compound  symmetry  system  experimental value  theory  result
orthorhombic InS  Pnnm  -  formation enthalpy -33 kcal/mol (298 K)  HSE06+D3  ΔEf -0.66 eV/atom
LaO₄Sc₂  #63  -  -  isotropic Eliashberg theory in r2SCAN  superconducting transition temperature from isotropic Eliashberg theory 0.1 K
Ca3Al2Sn2SiO12  I41/acd  -  -  Boltzmann equation in r2SCAN  coherence fraction κC/(κP + κC) at 300 K from r2SCAN BTE calculations 12.28 %; highest-to-lowest directional ratio of lattice thermal conductivity κl at 300 K obtained by solving the BTE with r2SCAN force constants 1.10; lattice contribution to the thermal conductivity along the least conducting axis at 300 K, calculated by solving the BTE with the r²SCAN functional 6.64 W/mK; mean relative phonon linewidth at 300 K (BTE, r2SCAN) 1.04 %; r²SCAN-calculated mean κph at 300 K 6.85 W/mK
Ni2PtB  Cmcm  -  -  r2SCAN meta-GGA  net magnetic moment μ 0.00 μ_B/atom
CaSnO3  R-3  (10-17) surface  -  r2SCAN+rVV10  E_surf 1.27 J/m2
Bi₅Pd₃Sr₂  #72  (010) face  -  r2SCAN+rVV10  E_surf 0.61 J/m2
AlNi₄Si₃  #146  -  -  r2SCAN, at 300 K with vibrations  V(300 K) from r2SCAN with phonon contributions 11.39 Å³ per atom
Ag₃Mn₂O₄S₄Sr₄  #72  -  -  r2SCAN meta-GGA  modulus of rigidity 46 GPa; elastic modulus (E) 116 GPa
calcium iodide (CaI₂)  #164  -  -  r2SCAN's bands fitted to HSE06's (with spin-orbit coupling)  band-gap energy of the bands employed, from HSE06 with spin-orbit coupling (SOC) 4.06 eV
K₂Mg₂O₇Si₂  #162  (10-10) face  -  r2SCAN meta-GGA  VBM depth below vacuum 4.30 eV
silver gallium oxide (AgGaO₂)  #33  temperature: 300, bands: hse06, carriers: holes, doping: 19  -  AMSET without the carriers' screening of phonons (r2SCAN's bands fitted to HSE06's, with spin-orbit coupling)  thermoelectric power from AMSET for 10¹⁹ holes/cm³ at 300 K 554 μV/K; maximum p-type power factor at 300 K from AMSET 2.1 μW/(cm K²); maximum p-type power factor along the best axis at 300 K from AMSET 3.5 μW/(cm K²); thermoelectric power factor (PF) anisotropy ratio, best/worst axis, with hole doping optimized for the best axis (AMSET, T = 300 K) 3.1; p-type zT_max at 300 K for an assumed κ_lat 0.06
scandium tellurate (Sc₂TeO₆)  #150  -  -  Boltzmann equation in r2SCAN  coherence fraction κC/(κP + κC) at 300 K from r2SCAN BTE calculations 7.38 %; highest-to-lowest directional ratio of lattice thermal conductivity κl at 300 K obtained by solving the BTE with r2SCAN force constants 1.14; lattice contribution to the thermal conductivity along the least conducting axis at 300 K, calculated by solving the BTE with the r²SCAN functional 6.92 W/mK; mean relative phonon linewidth at 300 K (BTE, r2SCAN) 1.31 %; r2SCAN BTE lattice thermal conductivity at 300 K, averaged over x, y and z 7.24 W/mK; mean phonon thermal conductivity κph at 300 K and 20 nm grain size calculated with the r2SCAN functional 2.58 W/mK